{"compound": "Al1 Co1 Y2", "space_group": "No. 123", "system": "Zn-for-Al substitution, 1/8 substitution", "method": "HSE06", "substitution energy E_sub [eV]": 0.34}
{"compound": "Cu1 Mg3 Y2", "space_group": "No. 166", "system": "Co-for-Cu substitution, 1/4 substitution", "method": "MACE-MPA-0 (machine-learned potential)", "substitution energy E_sub [eV]": 0.74}
{"compound": "B20 NiSi", "system": "Rh-for-Ni substitution, 1/16 substitution", "method": "r²SCAN+rVV10", "substitution energy E_sub [eV]": -0.85}
{"compound": "Ca1 Co4 P2", "space_group": "No. 136", "system": "Zr-for-Ca substitution, 1/4 substitution", "method": "TM", "remark": "doubtful: it includes the strain energy of another functional's geometry", "substitution energy E_sub [eV]": -1.30}